Calculated properties

[DFT (r2SCAN)] TaOSe in Cmmm, no. 65: calculated band gap = 0.0 eV
[PBE+D3(BJ)] MoVSe4 in P-6m2, no. 187, with the lattice vectors of MoVS4: calculated band gap = 0.0 eV